r²SCAN run on Cl_O defect in amorphous InGaZnO4 with a low mass density of 5.24 g cm⁻³, charge -1, as a chloride ion, with two electrons trapped near it, with Cl bonded to Ga at 2.29 Å, In at 2.69 Å, In at 2.90 Å (remark: a learned potential made the glass; in a larger cell the conduction band may take its electrons) finished: wavenumber of the highest harmonic normal mode of the defect in a frozen host = 273 1/cm, QTAIM charge of that Cl atom = -0.67 e